WSi2 [I4/mmm], dissolved V, chemical potentials bounded by the elemental phases or spontaneous vacancy formation, competing compounds not considered | RPBE on r²SCAN geometries (remark: the same calculation in r2SCAN missed its lab check; may not be converged with the cell's size; this route is in doubt) | equilibrium activation energy Q for diffusion via W vacancies in the W-rich limit, measured from its lowest-energy site: 9.29 eV | equilibrium activation energy Q for diffusion via W vacancies in the Si-rich limit, measured from its lowest-energy site: 8.38 eV